Formula & System & Method & Remark & Fermi level above the amorphous InGaZnO₄ VBM at which charge states +2 and +1 have equal formation energy [eV] \\
\hline
O-vacancy defect with SH added, near the a-SiO₂/a-InGaZnO₄ heterointerface & 0.8 Å into the amorphous InGaZnO4 from interface 1 & r2SCAN meta-GGA & one site in one model; a metastable level in HSE06; the glass itself may hold the carrier; the passivant doesn't stay bonded at the defect; includes a wider rearrangement of the stack; the same calculation in HSE06 missed its lab check & 0.34 \\